* Co6GeSi (#123), dilute limit of P doping: r²SCAN volume change per P solute atom -1.2 Å³